When RbTlI3Br in I4mm is calculated with HSE06 hybrid DFT, the calculated direct band gap is 2.73 eV.
We ran r2SCAN meta-GGA on MgPt5Si in P4/mmm and found that its crystallographic density D_x is 15.86 g/cm3, its energy above the lowest-energy combination of other phases is 11 meV/atom, its cohesive energy of the solid is 5.66 eV per atom and its density of states at the Fermi energy is 0.59 per eV per atom.